DFT results

GGA-PBEsol predicts that CrFePt6 (P4/mmm) ((110) in-plane biaxial strain of -1.6%) has a density of states within about 0.2 eV of the Fermi energy of 1.244 states/eV per atom, a spin polarization P close to the Fermi level of 25.50 %, a max. atomic spin moment m_s of 3.219 μ_B, an E_strain of 8.469 meV atom⁻¹ and a mean biaxial stress (tension positive) of -6.008 GPa.

r2SCAN+rVV10 gives MnSTe (P-6m2) (remark: not the ground state) a density of states within about 0.2 eV of the Fermi energy of 0.301 states/eV per atom, a spin polarization P close to the Fermi level of 83.92 % and a max. atomic spin moment m_s of 3.748 μ_B.

BEEF-vdW gives Mn3Fe2Co2 (R3m) (+1% biaxial strain in the (0001) plane, other dimensions held) a density of states within about 0.2 eV of the Fermi energy of 1.585 states/eV per atom.

GAM gives CaSiSe3 (Pm-3m) a density of states within about 0.2 eV of the Fermi energy of 0.481 states/eV per atom, a G_Hill of 22.62 GPa, a Young's modulus (Voigt–Reuss–Hill average) of 59.05 GPa, a single-crystal elastic constant C11 of 90.29 GPa, a single-crystal elastic constant C12 of 30.59 GPa and a single-crystal elastic constant C44 of 18.77 GPa.

rev-vdW-DF2 gives GaBiC (R-3m) (using the GaBiO cell parameters) a density of states within about 0.2 eV of the Fermi energy of 0.515 states/eV per atom.

r²SCAN gives V5Se4 (I4/m) (uniaxial strain ε = +4.5% along [100]) a density of states within about 0.2 eV of the Fermi energy of 0.700 states/eV per atom, an E_strain of 11.80 meV atom⁻¹ and an axial stress under uniaxial loading (tensile positive) of 5.309 GPa.

DFT-LDA gives HfRu2Cu (P4/mmm) a density of states within about 0.2 eV of the Fermi energy of 1.111 states/eV per atom and an average Fermi velocity of 3.435 10⁵ m/s.

r²SCAN predicts that Ti2Ag5 (I4/mmm) (uniaxial strain ε = -0.75% along [100]) has a density of states within about 0.2 eV of the Fermi energy of 0.430 states/eV per atom, an E_strain of 0.307 meV atom⁻¹ and an axial stress under uniaxial loading (tensile positive) of -0.665 GPa.

DFT-LDA gives Au4Ga3Bi3 (P3m1) (+1% biaxial strain in the (0001) plane) a density of states within about 0.2 eV of the Fermi energy of 0.403 states/eV per atom.

r²SCAN gives Mn2Zr2CSi2 (I4/mmm) a density of states within about 0.2 eV of the Fermi energy of 0.350 states/eV per atom, a spin polarization P close to the Fermi level of 20.81 % and a max. atomic spin moment m_s of 2.860 μ_B.

HSE predicts that Sn2Cd2SeTe3 (I4/mmm) has a density of states within about 0.2 eV of the Fermi energy of 0.156 states/eV per atom.

AM05 predicts that Pt2Pd3Si4 (P3m1) (using the Pt2Ni3Si4 cell parameters) has a density of states within about 0.2 eV of the Fermi energy of 0.389 states/eV per atom.

WC predicts that PbHgTe2 (C2/m) has a density of states within about 0.2 eV of the Fermi energy of 0.250 states/eV per atom.

GGA-PBEsol gives NbCo2NiSi5 (P3m1) (+1.5% strain along the [1-100] axis, no transverse cell relaxation) a density of states within about 0.2 eV of the Fermi energy of 0.239 states/eV per atom, an E_strain of 2.575 meV atom⁻¹ and an axial stress under uniaxial loading (tensile positive) of 4.326 GPa.

r²SCAN gives W4NbMo5 (P4/mmm) (remark: doubtful) a density of states within about 0.2 eV of the Fermi energy of 0.566 states/eV per atom.

PBEsol+D3(BJ) predicts that PbHgZnTe3 (I4mm) (at 1 GPa) has a density of states within about 0.2 eV of the Fermi energy of 0.502 states/eV per atom.